Calculated properties

[PET-OMat-S (machine-learned potential)] Hg₂SeS (P4̄m2, #115): ΔH_mix relative to HgSe (F4̄3m) and HgS (F4̄3m) = 4.719 meV/atom